DFT results

At the DFT-PBEsol level, a neutral vacancy on the palladium sublattice (next to 8 Cu and 4 Pd) in intermetallic Pd$_3$Cu$_5$ [Cmmm] (32-atom cell) shows a density of states within about 0.4 eV of the Fermi level of 0.520 states/eV per atom.